DFT results

Q: What does r2SCAN give for a neutral Ta vacancy (next to 8 Rh and 4 Ta) in Ta3IrRh2 (space group P4/mmm) (24-atom cell, from the pure elements)?
A: The defect formation enthalpy ΔHf is 2.09 eV.

Task: estimate the PBEsol result for a neutral W vacancy in HfWRuC (space group P-6m2) (32-atom cell, from the pure elements).
Answer: defect formation enthalpy ΔHf 3.94 eV

Task: estimate the MACE-MPA-0 (machine-learned potential) result for the neutral point defect V(Mn) (next to 4 Fe and 8 Ni) in Mn₂Fe₃Ni₃ (space group P4mm) (supercell size: 32 atoms, reference: pure elements).
Answer: defect formation enthalpy ΔHf 1.93 eV

Q: What does r²SCAN+SOC give for a neutral In interstitial in ZrPdIn2 (space group P4/mmm) (32-atom cell, from the pure elements)?
A: The defect formation enthalpy ΔHf is 4.53 eV.